Simulation summary

crystal  space group  case  method  remark  result
Li2HgBr4  I-42m, no. 121  under an applied pressure of 1 GPa  r2SCAN  -  lowest zone-center optical phonon frequency (negative if imaginary) 43.31 cm⁻¹; average high-frequency dielectric constant 3.480; polarization-averaged long-wavelength refractive index 1.865; extraordinary minus ordinary refractive index -0.011
Ti2Pt2Ni2InAl  P-4m2, no. 115  -  r2SCAN  -  lowest zone-center optical phonon frequency (negative if imaginary) 62.53 cm⁻¹
V4PtZn  P4/mmm  -  PBEsol  -  lowest zone-center optical phonon frequency (negative if imaginary) 58.94 cm⁻¹
Nb6TaZn  I4/mmm  -  HSE06  -  lowest zone-center optical phonon frequency (negative if imaginary) 70.66 cm⁻¹
SrMg6In2  P4/mmm, no. 123  -  HSE06  -  lowest zone-center optical phonon frequency (negative if imaginary) 62.35 cm⁻¹
CuCd2AlS4  I-4  -  PBEsol  -  lowest zone-center optical phonon frequency (negative if imaginary) 60.90 cm⁻¹
CuSc2InN  P4/mmm  -  HSE06  -  lowest zone-center optical phonon frequency (negative if imaginary) 85.33 cm⁻¹
MnSi2  P6422, no. 181  in the VSi2 lattice  HSE06  doubtful  lowest zone-center optical phonon frequency (negative if imaginary) 60.89 cm⁻¹